RPBE on rescaled r²SCAN geometries predicts that a suspended 0.47 nm diameter [110]-oriented nanowire of cubic Al₃Sc intermetallic [No. 221] (6 atoms per repeat, as Al4Sc2, 300 K, current along the wire) (remark: not checked against measurements) has a ballistic conductance of 2.26 G₀, a ballistic conductance per unit area of 0.966 ×10¹⁵ S/m², a ballistic conductance per unit area relative to bulk of 1.72 and a relative conductivity σ/σ_bulk (constant-τ approximation, same τ for both) of 0.816.
PBEsol + non-self-consistent spin-orbit coupling on rescaled r²SCAN geometries gives a suspended 0.47 nm diameter [100]-oriented nanowire of cubic ruthenium silicide (RuSi) [No. 221] (4 atoms per repeat, as Ru2Si2, 300 K, current along the wire) (remark: not checked against measurements) a ballistic conductance of 3.43 G₀, a ballistic conductance per unit area of 1.57 ×10¹⁵ S/m², a ballistic conductance per unit area relative to bulk of 3.58 and a relative conductivity σ/σ_bulk (constant-τ approximation, same τ for both) of 1.44.
PBEsol + non-self-consistent spin-orbit coupling on rescaled r²SCAN geometries predicts that a suspended 0.64 nm diameter [100]-oriented nanowire of cubic Rh [No. 225] (9 atoms per repeat, 300 K, current along the wire) (remark: not checked against measurements; functionals differ widely on its moments; very sensitive to the Fermi level) has a G_ball (ΔEF = -0.2 eV) of 4.61 G₀, a G_ball (ΔEF = -0.1 eV) of 4.30 G₀, a G_ball (ΔEF = +0.1 eV) of 3.05 G₀ and a G_ball (ΔEF = +0.2 eV) of 4.23 G₀.
PBEsol on rescaled r²SCAN geometries gives a suspended 0.57 nm diameter [110]-oriented nanowire of cubic RuAl intermetallic [No. 221] (8 atoms per repeat, as Al4Ru4, 300 K, current along the wire) (remark: not checked against measurements; functionals differ widely on its moments; its moments gain little, and may vanish with more k-points; very sensitive to the Fermi level; another spin state competes) a G_ball (ΔEF = -0.2 eV) of 2.00 G₀, a G_ball (ΔEF = -0.1 eV) of 1.86 G₀, a G_ball (ΔEF = +0.1 eV) of 3.39 G₀ and a G_ball (ΔEF = +0.2 eV) of 3.51 G₀.
r2SCAN predicts that a suspended 0.58 nm diameter [010]-oriented nanowire of orthorhombic iridium silicide (IrSi) [No. 62] (6 atoms per repeat, as Ir3Si3, 300 K, current along the wire) (remark: not checked against measurements; magnetic here, unlike the bulk, perhaps spuriously; its moments gain little, and may vanish with more k-points) has a G_ball (ΔEF = -0.2 eV) of 2.65 G₀, a G_ball (ΔEF = -0.1 eV) of 2.19 G₀, a G_ball (ΔEF = +0.1 eV) of 1.75 G₀ and a G_ball (ΔEF = +0.2 eV) of 2.08 G₀.
PBEsol on rescaled r²SCAN geometries predicts that a suspended 0.78 nm diameter [100]-oriented nanowire of tetragonal niobium phosphide (NbP) [No. 109] (10 atoms per repeat, as Nb5P5, 300 K, current along the wire) (remark: not checked against measurements) has a G_ball (ΔEF = -0.2 eV) of 4.46 G₀, a G_ball (ΔEF = -0.1 eV) of 2.72 G₀, a G_ball (ΔEF = +0.1 eV) of 3.98 G₀ and a G_ball (ΔEF = +0.2 eV) of 3.99 G₀.
PBEsol on rescaled r²SCAN geometries predicts that a suspended 1 nm diameter [110]-oriented nanowire of cubic cobalt silicide (CoSi) [No. 198] (46 atoms per repeat, as Co23Si23, 300 K, current along the wire) (remark: not checked against measurements; another spin state competes) has a ballistic conductance of 1.87 G₀, a ballistic conductance per unit area of 0.185 ×10¹⁵ S/m², a ballistic conductance per unit area relative to bulk of 2.43, a relative conductivity σ/σ_bulk (constant-τ approximation, same τ for both) of 1.08 and a majority-spin fraction of the ballistic conductance of 48 %.
RPBE on rescaled r²SCAN geometries predicts that a free-standing 1.26 nm diameter [110] nanowire of WSi2 [I4/mmm] (42 atoms per repeat, as W14Si28, 300 K, current along the wire) (remark: not checked against measurements; functionals differ widely on its moments; its moments gain little, and may vanish with more k-points; the k-mesh may miscount a channel) has a G_ball (ΔEF = -0.2 eV) of 2.96 G₀, a G_ball (ΔEF = -0.1 eV) of 1.74 G₀, a G_ball (ΔEF = +0.1 eV) of 3.40 G₀ and a G_ball (ΔEF = +0.2 eV) of 4.15 G₀.
RPBE on rescaled r²SCAN geometries predicts that a free-standing 0.82 nm diameter [001] nanowire of TiSi [Pnma] (18 atoms per repeat, as Ti9Si9, 300 K, current along the wire) (remark: not checked against measurements; very sensitive to the Fermi level) has a ballistic conductance of 1.79 G₀, a ballistic conductance per unit area of 0.255 ×10¹⁵ S/m², a ballistic conductance per unit area relative to bulk of 1.09, a relative conductivity σ/σ_bulk (constant-τ approximation, same τ for both) of 0.611 and a majority-spin fraction of the ballistic conductance of 39 %.
r2SCAN gives a suspended 0.94 nm diameter [101̄0]-oriented nanowire of hexagonal Ru [No. 194] (24 atoms per repeat, 300 K, current along the wire) (remark: not checked against measurements; magnetic here, unlike the bulk, perhaps spuriously; functionals differ widely on its moments) a G_ball (ΔEF = -0.2 eV) of 6.83 G₀, a G_ball (ΔEF = -0.1 eV) of 6.40 G₀, a G_ball (ΔEF = +0.1 eV) of 6.39 G₀ and a G_ball (ΔEF = +0.2 eV) of 6.04 G₀.
PBEsol on rescaled r²SCAN geometries gives a suspended 0.44 nm diameter [001]-oriented nanowire of orthorhombic platinum silicide (PtSi) [No. 62] (6 atoms per repeat, as Pt3Si3, 300 K, current along the wire) (remark: not checked against measurements; partly reconstructed from the ideal cut) a G_ball (ΔEF = -0.2 eV) of 0.427 G₀, a G_ball (ΔEF = -0.1 eV) of 0.0115 G₀, a G_ball (ΔEF = +0.1 eV) of 0.0066 G₀ and a G_ball (ΔEF = +0.2 eV) of 0.260 G₀.
r2SCAN gives a suspended 1.25 nm diameter [100]-oriented nanowire of tetragonal niobium arsenide (NbAs) [No. 109] (24 atoms per repeat, as Nb12As12, 300 K, current along the wire) (remark: not checked against measurements; partly reconstructed from the ideal cut; magnetic here, unlike the bulk, perhaps spuriously; functionals differ widely on its moments; its moments gain little, and may vanish with more k-points) a G_ball (ΔEF = -0.2 eV) of 4.17 G₀, a G_ball (ΔEF = -0.1 eV) of 3.79 G₀, a G_ball (ΔEF = +0.1 eV) of 3.17 G₀ and a G_ball (ΔEF = +0.2 eV) of 2.65 G₀.
PBEsol + non-self-consistent spin-orbit coupling on rescaled r²SCAN geometries gives a suspended 1.06 nm diameter [100]-oriented nanowire of cubic Nb [No. 229] (16 atoms per repeat, 300 K, current along the wire) (remark: not checked against measurements; the k-mesh may miscount a channel; run without spin, though it may be magnetic) a ballistic conductance of 11.7 G₀, a ballistic conductance per unit area of 1.05 ×10¹⁵ S/m², a ballistic conductance per unit area relative to bulk of 0.533 and a relative conductivity σ/σ_bulk (constant-τ approximation, same τ for both) of 0.363.
r2SCAN gives a suspended 0.79 nm diameter [100]-oriented nanowire of cubic NiAl intermetallic [No. 221] (12 atoms per repeat, as Al6Ni6, 300 K, current along the wire) (remark: not checked against measurements; magnetic here, unlike the bulk, perhaps spuriously; functionals differ widely on its moments; its moments gain little, and may vanish with more k-points) a ballistic conductance of 6.45 G₀, a ballistic conductance per unit area of 1.02 ×10¹⁵ S/m², a ballistic conductance per unit area relative to bulk of 1.03, a relative conductivity σ/σ_bulk (constant-τ approximation, same τ for both) of 0.666 and a majority-spin fraction of the ballistic conductance of 62 %.
RPBE on rescaled r²SCAN geometries gives a suspended 0.84 nm diameter [100]-oriented nanowire of cubic rhodium silicide (RhSi) [No. 198] (20 atoms per repeat, as Rh10Si10, 300 K, current along the wire) (remark: not checked against measurements) a G_ball (ΔEF = -0.2 eV) of 2.76 G₀, a G_ball (ΔEF = -0.1 eV) of 2.00 G₀, a G_ball (ΔEF = +0.1 eV) of 2.16 G₀ and a G_ball (ΔEF = +0.2 eV) of 3.07 G₀.
RPBE on rescaled r²SCAN geometries gives a suspended 1.2 nm diameter [110]-oriented nanowire of cubic PtAl intermetallic [No. 198] (54 atoms per repeat, as Al27Pt27, 300 K, current along the wire) (remark: not checked against measurements) a ballistic conductance of 3.34 G₀, a ballistic conductance per unit area of 0.222 ×10¹⁵ S/m², a ballistic conductance per unit area relative to bulk of 0.981 and a relative conductivity σ/σ_bulk (constant-τ approximation, same τ for both) of 0.370.
PBEsol on rescaled r²SCAN geometries predicts that a free-standing 0.48 nm diameter [100] nanowire of Mo3Si [Pm-3n] (6 atoms per repeat, as Mo4Si2, 300 K, current along the wire) (remark: not checked against measurements) has a G_ball (ΔEF = -0.2 eV) of 3.46 G₀, a G_ball (ΔEF = -0.1 eV) of 0.649 G₀, a G_ball (ΔEF = +0.1 eV) of 0.655 G₀ and a G_ball (ΔEF = +0.2 eV) of 2.47 G₀.
r2SCAN gives a suspended 0.86 nm diameter [111]-oriented nanowire of cubic W [No. 229] (10 atoms per repeat, 300 K, current along the wire) (remark: not checked against measurements) a G_ball (ΔEF = -0.2 eV) of 9.12 G₀, a G_ball (ΔEF = -0.1 eV) of 9.17 G₀, a G_ball (ΔEF = +0.1 eV) of 10.7 G₀ and a G_ball (ΔEF = +0.2 eV) of 11.6 G₀.
r2SCAN predicts that a suspended 0.43 nm diameter [100]-oriented nanowire of cubic nickel silicide (NiSi₂) [No. 225] (6 atoms per repeat, as Ni2Si4, 300 K, current along the wire) (remark: not checked against measurements; partly reconstructed from the ideal cut) has a G_ball (ΔEF = -0.2 eV) of 1.00 G₀, a G_ball (ΔEF = -0.1 eV) of 0.666 G₀, a G_ball (ΔEF = +0.1 eV) of 0.837 G₀ and a G_ball (ΔEF = +0.2 eV) of 1.94 G₀.
RPBE on rescaled r²SCAN geometries predicts that a suspended 0.75 nm diameter [100]-oriented nanowire of cubic Cu [No. 225] (14 atoms per repeat, 300 K, current along the wire) (remark: not checked against measurements) has a G_ball (ΔEF = -0.2 eV) of 4.17 G₀, a G_ball (ΔEF = -0.1 eV) of 5.49 G₀, a G_ball (ΔEF = +0.1 eV) of 7.90 G₀ and a G_ball (ΔEF = +0.2 eV) of 7.47 G₀.
r2SCAN gives a suspended 0.62 nm diameter [110]-oriented nanowire of cubic cobalt silicide (CoSi₂) [No. 225] (9 atoms per repeat, as Co3Si6, 300 K, current along the wire) (remark: not checked against measurements; magnetic here, unlike the bulk, perhaps spuriously; functionals differ widely on its moments; another spin state competes; the k-mesh may miscount a channel) a G_ball (ΔEF = -0.2 eV) of 2.54 G₀, a G_ball (ΔEF = -0.1 eV) of 2.79 G₀, a G_ball (ΔEF = +0.1 eV) of 2.57 G₀ and a G_ball (ΔEF = +0.2 eV) of 2.49 G₀.
r2SCAN predicts that a free-standing 1.65 nm diameter [100] nanowire of MoSi2 [I4/mmm] (51 atoms per repeat, as Mo17Si34, 300 K, current along the wire) (remark: not checked against measurements; magnetic here, unlike the bulk, perhaps spuriously; functionals differ widely on its moments; its moments gain little, and may vanish with more k-points; another spin state competes; the k-mesh may miscount a channel) has a G_ball (ΔEF = -0.2 eV) of 7.82 G₀, a G_ball (ΔEF = -0.1 eV) of 7.58 G₀, a G_ball (ΔEF = +0.1 eV) of 7.86 G₀ and a G_ball (ΔEF = +0.2 eV) of 8.59 G₀.
PBEsol + non-self-consistent spin-orbit coupling on rescaled r²SCAN geometries predicts that a suspended 0.82 nm diameter [100]-oriented nanowire of cubic RhAl intermetallic [No. 221] (12 atoms per repeat, as Al6Rh6, 300 K, current along the wire) (remark: not checked against measurements) has a ballistic conductance of 5.87 G₀, a ballistic conductance per unit area of 0.858 ×10¹⁵ S/m², a ballistic conductance per unit area relative to bulk of 1.79 and a relative conductivity σ/σ_bulk (constant-τ approximation, same τ for both) of 1.42.
RPBE on rescaled PBEsol geometries gives a suspended 0.45 nm diameter [0001]-oriented nanowire of hexagonal Co [No. 194] (6 atoms per repeat, 300 K, current along the wire) (remark: not checked against measurements) a G_ball (ΔEF = -0.2 eV) of 3.10 G₀, a G_ball (ΔEF = -0.1 eV) of 3.49 G₀, a G_ball (ΔEF = +0.1 eV) of 4.95 G₀ and a G_ball (ΔEF = +0.2 eV) of 5.00 G₀.
PBEsol predicts that a free-standing 0.78 nm diameter [100] nanowire of CoAl [Pm-3m] (12 atoms per repeat, as Al6Co6, 300 K, current along the wire) (remark: not checked against measurements) has a ballistic conductance of 7.01 G₀, a ballistic conductance per unit area of 1.14 ×10¹⁵ S/m², a ballistic conductance per unit area relative to bulk of 2.34 and a relative conductivity σ/σ_bulk (constant-τ approximation, same τ for both) of 1.80.
RPBE on rescaled r²SCAN geometries gives a suspended 1.31 nm diameter [100]-oriented nanowire of cubic Ag [No. 225] (32 atoms per repeat, 300 K, current along the wire) (remark: not checked against measurements) a G_ball (ΔEF = -0.2 eV) of 10.5 G₀, a G_ball (ΔEF = -0.1 eV) of 10.9 G₀, a G_ball (ΔEF = +0.1 eV) of 14.1 G₀ and a G_ball (ΔEF = +0.2 eV) of 12.9 G₀.
r2SCAN gives a free-standing 0.43 nm diameter [110] nanowire of ZrN [Fm-3m] (4 atoms per repeat, as Zr2N2, 300 K, current along the wire) (remark: not checked against measurements; magnetic here, unlike the bulk, perhaps spuriously; gapped, so only thermal carriers conduct and the value is very unsure) a ballistic conductance of 0.000 G₀, a ballistic conductance per unit area of 0.000 ×10¹⁵ S/m², a ballistic conductance per unit area relative to bulk of 0.000 and a relative conductivity σ/σ_bulk (constant-τ approximation, same τ for both) of 0.000.
PBEsol on rescaled r²SCAN geometries predicts that a free-standing 0.57 nm diameter [100] nanowire of Au [Fm-3m] (6 atoms per repeat, 300 K, current along the wire) (remark: not checked against measurements; partly reconstructed from the ideal cut) has a ballistic conductance of 3.01 G₀, a ballistic conductance per unit area of 0.932 ×10¹⁵ S/m², a ballistic conductance per unit area relative to bulk of 1.06 and a relative conductivity σ/σ_bulk (constant-τ approximation, same τ for both) of 1.07.
PBEsol on rescaled r²SCAN geometries gives a suspended 0.61 nm diameter [001]-oriented nanowire of tetragonal Al₃Ti intermetallic [No. 139] (D022 structure, 16 atoms per repeat, as Al12Ti4, 300 K, current along the wire) (remark: not checked against measurements; partly reconstructed from the ideal cut) a G_ball (ΔEF = -0.2 eV) of 2.08 G₀, a G_ball (ΔEF = -0.1 eV) of 1.77 G₀, a G_ball (ΔEF = +0.1 eV) of 2.43 G₀ and a G_ball (ΔEF = +0.2 eV) of 2.56 G₀.
PBEsol on rescaled r²SCAN geometries gives a free-standing 0.46 nm diameter [10-10] nanowire of WC [P-6m2] (8 atoms per repeat, as W4C4, 300 K, current along the wire) (remark: not checked against measurements; partly reconstructed from the ideal cut; gapped, so only thermal carriers conduct and the value is very unsure) a ballistic conductance of 0.0012 G₀, a ballistic conductance per unit area of 0.0005 ×10¹⁵ S/m², a ballistic conductance per unit area relative to bulk of 0.0018 and a relative conductivity σ/σ_bulk (constant-τ approximation, same τ for both) of 0.0005.
RPBE on rescaled r²SCAN geometries predicts that a suspended 0.8 nm diameter [110]-oriented nanowire of tetragonal CuAl₂ intermetallic [No. 140] (30 atoms per repeat, as Al20Cu10, 300 K, current along the wire) (remark: not checked against measurements) has a G_ball (ΔEF = -0.2 eV) of 3.58 G₀, a G_ball (ΔEF = -0.1 eV) of 4.72 G₀, a G_ball (ΔEF = +0.1 eV) of 3.07 G₀ and a G_ball (ΔEF = +0.2 eV) of 3.11 G₀.
PBEsol + non-self-consistent spin-orbit coupling on rescaled r²SCAN geometries predicts that a suspended 0.49 nm diameter [111]-oriented nanowire of cubic Ta [No. 229] (3 atoms per repeat, 300 K, current along the wire) (remark: not checked against measurements; functionals differ widely on its moments; run without spin, though it may be magnetic) has a ballistic conductance of 3.29 G₀, a ballistic conductance per unit area of 1.36 ×10¹⁵ S/m², a ballistic conductance per unit area relative to bulk of 0.752 and a relative conductivity σ/σ_bulk (constant-τ approximation, same τ for both) of 0.717.